{"compound": "Sc3Zn4Si2", "space_group": "P-62m", "method": "HSEsol+SOC", "atomic volume [Å^3/atom]": 16}
{"compound": "La3Cu2Sn4", "space_group": "C2/m", "method": "PBEsol", "atomic volume [Å^3/atom]": 26}
{"compound": "NaBaVF6", "space_group": "P312", "system": "-0.5% biaxial strain in the (0001) plane", "method": "PBEsol", "atomic volume [Å^3/atom]": 16}
{"compound": "MnCuCo4Sn2", "space_group": "P4/mmm", "system": "+0.75% biaxial strain in the (001) plane", "method": "HISS", "remark": "doubtful: it relaxed to a cell whose proportions differ from the given one's by over 8%", "atomic volume [Å^3/atom]": 15}